compound & symmetry & theory & result \\
\hline
C₅H₄NBr₃ & C2/m, no. 12 & r2SCAN+rVV10 & 46 component of the elastic stiffness tensor in Voigt notation 0.5 GPa \\
KLaO₂ & R3̄m, no. 166 & r2SCAN & 11 component of the elastic stiffness tensor in Voigt notation 165 GPa; 12 component of the elastic stiffness tensor in Voigt notation 58.6 GPa; 13 component of the elastic stiffness tensor in Voigt notation 33.0 GPa; 33 component of the elastic stiffness tensor in Voigt notation 94.3 GPa; 44 component of the elastic stiffness tensor in Voigt notation 26.0 GPa; 14 component of the elastic stiffness tensor in Voigt notation -0.8 GPa \\
RhGaGe₂ & Cmcm, no. 63 & r2SCAN & 11 component of the elastic stiffness tensor in Voigt notation 174 GPa; 12 component of the elastic stiffness tensor in Voigt notation 93.5 GPa; 13 component of the elastic stiffness tensor in Voigt notation 95.2 GPa; 22 component of the elastic stiffness tensor in Voigt notation 254 GPa; 23 component of the elastic stiffness tensor in Voigt notation 59.3 GPa; 33 component of the elastic stiffness tensor in Voigt notation 181 GPa \\
AgCrTiS4 & I212121 & r2SCAN & 11 component of the elastic stiffness tensor in Voigt notation 124 GPa; 12 component of the elastic stiffness tensor in Voigt notation 58.6 GPa; 13 component of the elastic stiffness tensor in Voigt notation 69.5 GPa; 22 component of the elastic stiffness tensor in Voigt notation 127 GPa; 23 component of the elastic stiffness tensor in Voigt notation 74.4 GPa; 33 component of the elastic stiffness tensor in Voigt notation 108 GPa \\
Zn3Al24O40 & Cm & r2SCAN & 46 component of the elastic stiffness tensor in Voigt notation -33.6 GPa \\
Ba₄Pd₃ & R3̄m, no. 166 & r2SCAN & 11 component of the elastic stiffness tensor in Voigt notation 44.1 GPa; 12 component of the elastic stiffness tensor in Voigt notation 20.9 GPa; 13 component of the elastic stiffness tensor in Voigt notation 24.2 GPa; 33 component of the elastic stiffness tensor in Voigt notation 38.2 GPa; 44 component of the elastic stiffness tensor in Voigt notation 16.6 GPa; 14 component of the elastic stiffness tensor in Voigt notation 7.0 GPa \\
GeSiON₂ & Cm, no. 8 & r2SCAN & 46 component of the elastic stiffness tensor in Voigt notation -1.2 GPa \\
BaMg₁₀Au₂ & Fmmm, no. 69 & r2SCAN & 11 component of the elastic stiffness tensor in Voigt notation 70.1 GPa; 12 component of the elastic stiffness tensor in Voigt notation 30.7 GPa; 13 component of the elastic stiffness tensor in Voigt notation 24.8 GPa; 22 component of the elastic stiffness tensor in Voigt notation 72.7 GPa; 23 component of the elastic stiffness tensor in Voigt notation 36.2 GPa; 33 component of the elastic stiffness tensor in Voigt notation 59.6 GPa \\
Sr3Pd4Al4 & Immm & r2SCAN & 44 component of the elastic stiffness tensor in Voigt notation 21.9 GPa; 55 component of the elastic stiffness tensor in Voigt notation 21.6 GPa; 66 component of the elastic stiffness tensor in Voigt notation 59.0 GPa \\
double perovskite Ca₂FeSbO₆ & - & r2SCAN+U & 44 component of the elastic stiffness tensor in Voigt notation 108 GPa; 55 component of the elastic stiffness tensor in Voigt notation 90.7 GPa; 66 component of the elastic stiffness tensor in Voigt notation 83.9 GPa; 15 component of the elastic stiffness tensor in Voigt notation 3.5 GPa; 25 component of the elastic stiffness tensor in Voigt notation 1.9 GPa; 35 component of the elastic stiffness tensor in Voigt notation -1.7 GPa \\
NbCoIrZn & F4̄3m, no. 216 & r2SCAN & 11 component of the elastic stiffness tensor in Voigt notation 271 GPa; 12 component of the elastic stiffness tensor in Voigt notation 191 GPa; 44 component of the elastic stiffness tensor in Voigt notation 117 GPa \\
Na₂Nb₄O₁₁ & Cc, no. 9 & r2SCAN & 11 component of the elastic stiffness tensor in Voigt notation 155 GPa; 12 component of the elastic stiffness tensor in Voigt notation 121 GPa; 13 component of the elastic stiffness tensor in Voigt notation 73.6 GPa; 22 component of the elastic stiffness tensor in Voigt notation 297 GPa; 23 component of the elastic stiffness tensor in Voigt notation 74.1 GPa; 33 component of the elastic stiffness tensor in Voigt notation 265 GPa \\
Rh₄Zn & I4/m, no. 87 & r2SCAN & 11 component of the elastic stiffness tensor in Voigt notation 360 GPa; 12 component of the elastic stiffness tensor in Voigt notation 175 GPa; 13 component of the elastic stiffness tensor in Voigt notation 192 GPa; 33 component of the elastic stiffness tensor in Voigt notation 341 GPa; 44 component of the elastic stiffness tensor in Voigt notation 146 GPa; 66 component of the elastic stiffness tensor in Voigt notation 135 GPa \\
ZnCo₂S₄ & Fd3̄m, no. 227 & r2SCAN & 11 component of the elastic stiffness tensor in Voigt notation 183 GPa; 12 component of the elastic stiffness tensor in Voigt notation 84.0 GPa; 44 component of the elastic stiffness tensor in Voigt notation 74.1 GPa \\
Ag2HgSnTe2S2 & C2 & r2SCAN+rVV10 & 44 component of the elastic stiffness tensor in Voigt notation 19.2 GPa; 55 component of the elastic stiffness tensor in Voigt notation 11.8 GPa; 66 component of the elastic stiffness tensor in Voigt notation 19.9 GPa; 15 component of the elastic stiffness tensor in Voigt notation -4.2 GPa; 25 component of the elastic stiffness tensor in Voigt notation 1.1 GPa; 35 component of the elastic stiffness tensor in Voigt notation 5.6 GPa \\
Ni₂V₂O₇ & P2₁/c, no. 14 & r2SCAN+U & 44 component of the elastic stiffness tensor in Voigt notation 66.5 GPa; 55 component of the elastic stiffness tensor in Voigt notation 51.9 GPa; 66 component of the elastic stiffness tensor in Voigt notation 58.6 GPa; 15 component of the elastic stiffness tensor in Voigt notation 12.5 GPa; 25 component of the elastic stiffness tensor in Voigt notation 8.2 GPa; 35 component of the elastic stiffness tensor in Voigt notation 13.1 GPa \\
AmP & Fm3̄m, no. 225 & r2SCAN & 11 component of the elastic stiffness tensor in Voigt notation 178 GPa; 12 component of the elastic stiffness tensor in Voigt notation 15.9 GPa; 44 component of the elastic stiffness tensor in Voigt notation 33.4 GPa \\
KTeOF₃ & P4₂/n, no. 86 & r2SCAN & 16 component of the elastic stiffness tensor in Voigt notation -0.6 GPa \\
La2Ir2Si2C & C2/m & r2SCAN & 46 component of the elastic stiffness tensor in Voigt notation 5.1 GPa \\
TiNb₂Ge & Cmcm, no. 63 & r2SCAN & 44 component of the elastic stiffness tensor in Voigt notation 53.4 GPa; 55 component of the elastic stiffness tensor in Voigt notation 84.9 GPa; 66 component of the elastic stiffness tensor in Voigt notation 55.3 GPa \\
Ag₅Al₄ & P1̄, no. 2 & r2SCAN & 45 component of the elastic stiffness tensor in Voigt notation -0.4 GPa; 46 component of the elastic stiffness tensor in Voigt notation -11.0 GPa; 56 component of the elastic stiffness tensor in Voigt notation 0.4 GPa \\
TaMo₂B₄ & Immm, no. 71 & r2SCAN & 44 component of the elastic stiffness tensor in Voigt notation 240 GPa; 55 component of the elastic stiffness tensor in Voigt notation 230 GPa; 66 component of the elastic stiffness tensor in Voigt notation 258 GPa \\
BaMg2S3 & Immm & r2SCAN & 11 component of the elastic stiffness tensor in Voigt notation 89.7 GPa; 12 component of the elastic stiffness tensor in Voigt notation 33.2 GPa; 13 component of the elastic stiffness tensor in Voigt notation 36.9 GPa; 22 component of the elastic stiffness tensor in Voigt notation 108 GPa; 23 component of the elastic stiffness tensor in Voigt notation 38.9 GPa; 33 component of the elastic stiffness tensor in Voigt notation 115 GPa \\
Ba₃Y₂Cu₂PtO₁₀ & C2/m, no. 12 & r2SCAN & 44 component of the elastic stiffness tensor in Voigt notation 52.5 GPa; 55 component of the elastic stiffness tensor in Voigt notation 63.0 GPa; 66 component of the elastic stiffness tensor in Voigt notation 41.0 GPa; 15 component of the elastic stiffness tensor in Voigt notation -23.4 GPa; 25 component of the elastic stiffness tensor in Voigt notation 3.2 GPa; 35 component of the elastic stiffness tensor in Voigt notation -4.4 GPa \\